| Crystal | Space group | Functional | Remark | Energy relative to the composition-weighted average of KS and CsS in their P-62m forms [meV per atom] |
|---|---|---|---|---|
| Cs$_{5}$KS$_{6}$ | #38 | HSE06 | doubtful: it includes the strain energy of another functional's geometry | 1.84 |
| CsK$_{5}$S$_{6}$ | #38 | PBEsol | - | 5.98 |